First-principles data

TlFe(SeO4)2 (R-3, rhombohedral) by r2SCAN+U → Se–O nearest-neighbor distance 1.62 Å, Fe–O nearest-neighbor distance 2.01 Å, Tl–O nearest-neighbor distance 3.01 Å
C16H20ClNO2 (P-1, triclinic) by r2SCAN+rVV10 → H–N nearest-neighbor distance 1.06 Å, C–H nearest-neighbor distance 1.08 Å, shortest C–C bond length 1.37 Å, C–O nearest-neighbor distance 1.37 Å, H–Cl nearest-neighbor distance 1.92 Å
C10H14O3 (P2_1, monoclinic) by r2SCAN+rVV10 → H–O nearest-neighbor distance 1.02 Å, C–H nearest-neighbor distance 1.09 Å, C–O nearest-neighbor distance 1.25 Å, shortest C–C bond length 1.37 Å
KTlCa2F8 (Pmmm) by DFT-r2SCAN → Tl–F nearest-neighbor distance 2.21 Å, Ca–F nearest-neighbor distance 2.25 Å, K–F nearest-neighbor distance 2.53 Å
Mg2InAl (P4/mmm, tetragonal) by DFT-r2SCAN → Mg–Al nearest-neighbor distance 2.99 Å, shortest In–In bond length 3.11 Å
Mg2Pt9Sn (P4/mmm) by DFT-r2SCAN → Mg–Pt nearest-neighbor distance 2.77 Å, shortest Pt–Pt bond length 2.77 Å, Pt–Sn nearest-neighbor distance 2.80 Å
CsErGeTe3 (P2_1/m, monoclinic) by r2SCAN+rVV10 → Ge–Te nearest-neighbor distance 2.66 Å, Er–Te nearest-neighbor distance 3.02 Å, Cs–Te nearest-neighbor distance 3.79 Å
Y2HfAlN (P4/mmm, tetragonal) by DFT-r2SCAN → Hf–N nearest-neighbor distance 2.19 Å, Y–N nearest-neighbor distance 2.39 Å, Y–Al nearest-neighbor distance 3.24 Å